crystal & system & theory & minimum bond distance r$_{min}$(Si–Cl) [Å] & length of the longest silicon–chlorine bond [Å] & d(Si–O_surf) [Å] & perpendicular height above the outermost heavy atom of the adsorbate-free substrate [Å] \\
\hline
silanol-terminated α-quartz SiO$_2$(0001) slab (geminal SiOH: 9.7 nm⁻²) & Si atom (bonded to 2 Cl, and to O of the surface) of intact adsorbed SiCl2, adsorption density 0.70 nm⁻² & r²SCAN+rVV10 & 2.15 & 2.18 & 1.97 & 2.1 \\